{"compound": "Hf3S3Se2Te", "space_group": "P3m1", "method": "rVV10", "DOS within ~0.2 eV of EF [states/eV per atom]": 0.207, "shear modulus (VRH average) [GPa]": 22.28, "isotropic Young's modulus in the Voigt–Reuss–Hill (VRH) scheme [GPa]": 55.35, "c11 [GPa]": 111.1, "c12 [GPa]": 22.92, "c13 [GPa]": 12.15}
{"compound": "CuAl7", "space_group": "P-1", "method": "DFT (r2SCAN)", "DOS within ~0.2 eV of EF [states/eV per atom]": 0.333}
{"compound": "Mo2IrRh", "space_group": "P4/mmm", "system": "+0.8% biaxial strain in the (001) plane", "method": "hybrid DFT (HSE06)", "DOS within ~0.2 eV of EF [states/eV per atom]": 0.393, "Fermi velocity averaged over the Fermi surface [10⁵ m/s]": 8.745, "strain energy Es [meV per atom]": 3.648, "avg. in-plane stress (+ = tension) [GPa]": 4.890}
{"compound": "TbOF", "space_group": "P4/nmm", "system": "on the lattice of ErOF", "method": "HLE17", "DOS within ~0.2 eV of EF [states/eV per atom]": 1.690, "near-EF spin polarization [%]": -100, "largest local spin magnetic moment μ_spin [μ_B]": 5.643}
{"compound": "PtCu2Al4", "space_group": "Cmmm", "method": "OFR2", "DOS within ~0.2 eV of EF [states/eV per atom]": 0.187}
{"compound": "Ba2FeLi", "space_group": "R3m", "method": "rVV10+SOC", "remark": "not the ground state", "DOS within ~0.2 eV of EF [states/eV per atom]": 1.394, "largest local spin magnetic moment μ_spin [μ_B]": 2.738, "maximum absolute local orbital moment [μ_B]": 0.132}
{"compound": "Au2PdIn", "space_group": "I-4m2", "method": "DFT (r2SCAN)", "DOS within ~0.2 eV of EF [states/eV per atom]": 0.371, "ħω_p (directional average) [eV]": 7.511, "Drude ħω_p (ab-plane component) [eV]": 7.000, "c-axis unscreened plasma energy [eV]": 8.442, "(ρλ)_avg over directions [10⁻¹⁶ Ω m²]": 9.096, "resistivity–mean free path product in the basal plane [10⁻¹⁶ Ω m²]": 9.655}
{"compound": "GdSnN", "space_group": "P4/nmm", "method": "HSEsol", "DOS within ~0.2 eV of EF [states/eV per atom]": 0.365, "near-EF spin polarization [%]": 36.28, "largest local spin magnetic moment μ_spin [μ_B]": 6.919}